Simulation summary

CuCdAlTe<sub>3</sub> (space group No. 8) | r²SCAN+rVV10 | net magnetic moment μ 0.00 Bohr magnetons per atom
(105) Zr<sub>9</sub>S<sub>2</sub> surface (space group No. 141) | DFT (r2SCAN) | surface energy per unit area 1.69 J m-2
Hf<sub>12</sub>Co<sub>15</sub>Al<sub>32</sub> (space group No. 123) | DFT (r2SCAN) | bulk modulus B<sub>0</sub> 143 GPa
(102) YWC<sub>2</sub> surface (space group No. 62) | DFT (r2SCAN) | WF 3.27 eV
CdIn2SnAs4 (space group I-42m) | r²SCAN+rVV10 | formation enthalpy -0.27 eV per atom
Be<sub>2</sub>GaPN<sub>4</sub> (space group No. 82) | hybrid DFT (HSE06) | calculated energy gap 5.17 eV
(100) FeCo<sub>2</sub>Si<sub>3</sub> surface (space group No. 65) | DFT (r2SCAN) | WF 4.92 eV
Na<sub>3</sub>Er<sub>2</sub>IrS<sub>6</sub> (space group No. 12) | DFT (r2SCAN) | V/N 20.5 A^3/atom
LiCoSi2O6 (space group C2/c) | DFT (r2SCAN) | formation enthalpy -2.46 eV per atom
KSrLaV<sub>2</sub>O<sub>8</sub> (space group No. 160) | DFT (r2SCAN) | density 4.53 g cm⁻³ | formation energy ΔE<sub>cp</sub> relative to the most competing phases 71 meV per atom | atomization energy per atom 5.97 eV per atom
Mo<sub>2</sub>O<sub>3</sub> (space group No. 167) | r²SCAN+U | degree of elongation of the equilibrium particle shape 1 | flatness of the Wulff polyhedron 1.12 | fractional area of the dominant set of symmetry-equivalent faces on the Wulff polyhedron 54 % | area-weighted mean surface energy from the Wulff construction 1.62 J m-2 | formation energy E<sub>f</sub> of 5 nm NPs -1.766 eV per atom | Wulff shape sphericity Ψ 0.91
SbTe<sub>2</sub>F<sub>6</sub> (space group No. 2), neutral Te vacancy | r²SCAN+rVV10 | ΔM<sub>tot</sub> per vacancy 0.00 Bohr magnetons
(121) Sr<sub>8</sub>PtBi<sub>5</sub> surface (space group No. 82) | r²SCAN+rVV10 | surface energy per unit area 0.64 J m-2
Ir<sub>2</sub>ZnSi (space group No. 225) | DFT (r2SCAN) | shear modulus μ 71 GPa | elastic modulus 195 GPa
(0001) Ni<sub>3</sub>Al<sub>2</sub>Sb<sub>2</sub> surface (space group No. 166), nonmagnetic calculation | DFT (PBEsol) | WF 4.24 eV
Rh<sub>3</sub>Pt<sub>4</sub>As<sub>8</sub>P<sub>6</sub> (space group No. 10) | DFT (r2SCAN) | net magnetic moment μ 0.00 Bohr magnetons per atom
W<sub>9</sub>TlAs<sub>2</sub> (space group No. 123) | DFT (r2SCAN) | density 15.98 g cm⁻³ | formation energy ΔE<sub>cp</sub> relative to the most competing phases 71 meV per atom | atomization energy per atom 6.59 eV per atom | density of states at the Fermi level 0.52 per eV per atom
(001) Mg<sub>6</sub>Rh<sub>5</sub>Au surface (space group No. 65) | DFT (r2SCAN) | surface energy per unit area 1.69 J m-2
AcRu<sub>2</sub>Ge<sub>2</sub> (space group No. 139) | DFT (PBEsol) | shear modulus μ 66 GPa | elastic modulus 166 GPa
Sc<sub>2</sub>IF<sub>5</sub> (space group No. 65) | G₀W₀@r²SCAN, before the exciton | calculated fundamental gap from G0W0 without electron–hole interaction 5.48 eV
(11-21) CaCu5-type YCu<sub>5</sub> surface (space group No. 191) | DFT (r2SCAN) | surface energy per unit area 1.53 J m-2
KAc<sub>2</sub>O<sub>2</sub>N (space group No. 164) | PBE0 | calculated energy gap 3.51 eV
(211) ScPt<sub>2</sub>Zn surface (space group No. 225) | DFT (r2SCAN) | WF 4.02 eV
Ag3Ga3W2O12 (space group Ia-3d) | DFT (r2SCAN) | net magnetic moment μ 0.00 Bohr magnetons per atom